Relaxed structures from a DFT study of Ti on Hf's site next to Zr on Hf's site in HfO2 (P21/c)

They can include metastable forms, forms that only their symmetry keeps from distorting, and reference structures, such as a clean host or a free molecule. Many lattices were held, and may come from another functional. Learned potentials proposed many of the starting structures, and made any amorphous part.

A supercell with the defect (46 Hf, 96 O, 1 Ti and 1 Zr atoms), relaxed in r2SCAN:
144
Lattice="-4.2489 10.3633 -5.2169 4.2489 10.3633 5.2169 11.0918 -5.1816 -5.2374" pbc="T T T"
Ti 7.812 5.442 -8.922
O 6.222 6.478 -7.997
O 6.659 3.84 -7.72
O 6.65 9.018 -7.732
O 8.467 6.044 -7.099
O 8.484 0.876 -7.043
O 3.388 6.073 -7.047
O 8.485 11.235 -7.04
Hf 5.11 4.963 -6.772
Hf 5.088 10.147 -6.755
Hf 7.3 2.378 -6.325
Hf 7.302 7.547 -6.343
Hf 2.193 7.554 -6.314
O 9.023 -1.72 -6.04
O 3.908 3.476 -6.027
O 9.021 3.467 -6.04
O 9.023 8.633 -6.048
O -1.208 8.652 -6.034
O 3.903 8.655 -6.025
O 10.844 -3.9 -5.361
O 5.738 6.446 -5.362
O 10.84 6.434 -5.358
O 5.734 1.258 -5.344
O 10.844 1.257 -5.349
O 0.622 6.439 -5.337
O 0.612 11.624 -5.334
O 5.743 11.626 -5.344
O 10.85 11.636 -5.349
O 6.225 3.927 -5.111
O 1.114 9.117 -5.116
O 6.228 9.107 -5.122
O 8.064 6.87 -4.461
O 8.053 1.717 -4.428
O 2.941 6.891 -4.425
O -2.214 12.013 -4.388
O 2.937 12.078 -4.424
O 8.068 12.087 -4.424
Hf 9.785 -2.398 -4.151
Hf 9.764 7.982 -4.152
Hf 4.655 2.808 -4.142
Hf 9.768 2.805 -4.143
Zr -0.481 7.998 -4.132
Hf 4.658 7.99 -4.144
Hf -0.464 13.167 -4.123
Hf 4.655 13.175 -4.139
Hf 9.804 13.205 -4.13
Hf 6.88 0.213 -3.71
Hf 11.979 0.216 -3.715
Hf 1.756 5.398 -3.7
Hf 6.871 5.397 -3.71
Hf 11.989 5.392 -3.71
Hf 1.757 10.582 -3.704
Hf 6.88 10.59 -3.715
Hf 11.976 10.576 -3.712
Hf 6.873 15.766 -3.705
O 8.593 -0.881 -3.427
O 3.462 4.292 -3.402
O 8.586 4.301 -3.419
O -1.72 9.531 -3.431
O 3.464 9.48 -3.415
O 8.584 9.477 -3.428
O 3.467 14.672 -3.415
O 8.578 14.665 -3.421
O 5.305 1.333 -2.731
O 10.421 1.332 -2.736
O 0.194 6.509 -2.717
O 5.3 6.509 -2.737
O 10.417 6.514 -2.74
O 0.179 11.694 -2.728
O 5.302 11.697 -2.735
O 10.416 11.693 -2.737
O 5.3 16.878 -2.728
O 5.79 -1.335 -2.508
O 0.671 3.839 -2.498
O 5.784 3.848 -2.498
O 10.908 3.847 -2.506
O 0.636 9.041 -2.5
O 5.786 9.029 -2.507
O 10.904 9.029 -2.514
O 0.67 14.208 -2.5
O 5.785 14.215 -2.503
O 2.506 0.882 -1.814
O 7.621 0.877 -1.817
O 2.502 6.054 -1.806
O 7.624 6.066 -1.827
O 12.733 6.052 -1.82
O 2.5 11.236 -1.813
O 7.62 11.239 -1.821
O 2.496 16.428 -1.807
Hf 4.224 -0.211 -1.534
Hf -0.895 4.963 -1.52
Hf 4.208 4.954 -1.52
Hf 9.337 4.966 -1.534
Hf 4.221 10.147 -1.53
Hf 9.335 10.147 -1.536
Hf -0.911 10.154 -1.524
Hf -0.893 15.331 -1.518
Hf 4.216 15.332 -1.528
Hf 1.304 2.363 -1.095
Hf 6.438 2.374 -1.096
Hf 11.571 2.379 -1.09
Hf 1.317 7.557 -1.087
Hf 6.435 7.554 -1.099
Hf 11.555 7.555 -1.103
Hf 1.321 12.735 -1.09
Hf 6.444 12.742 -1.099
Hf 1.319 17.934 -1.084
O 3.022 3.45 -0.778
O 8.148 3.473 -0.807
O 13.298 3.467 -0.811
O 3.032 8.65 -0.806
O 8.15 8.651 -0.811
O 3.034 13.83 -0.808
O 4.868 6.435 -0.122
O 9.983 6.441 -0.126
O 4.869 11.623 -0.123
O 0.25 3.926 0.115
O 5.344 3.918 0.117
O 10.473 3.927 0.101
O 0.244 9.104 0.117
O 5.351 9.105 0.11
O 10.472 9.107 0.097
O 0.237 14.291 0.112
O 5.353 14.29 0.107
O 0.276 19.541 0.163
O 2.07 6.893 0.799
O 7.185 6.896 0.792
O 12.303 6.897 0.784
O 2.065 12.082 0.8
O 7.188 12.078 0.788
O 2.059 17.268 0.804
Hf 3.782 7.993 1.087
Hf 8.903 7.99 1.075
Hf 3.786 13.172 1.079
Hf 6.002 5.402 1.517
Hf 6.007 10.581 1.513
O 2.595 4.288 1.813
O 2.612 9.49 1.812
O 7.72 9.489 1.797
O 2.609 14.676 1.8
O 4.43 6.516 2.492
O 4.437 11.695 2.486
O 4.924 9.033 2.73
Hf 3.371 10.161 3.719
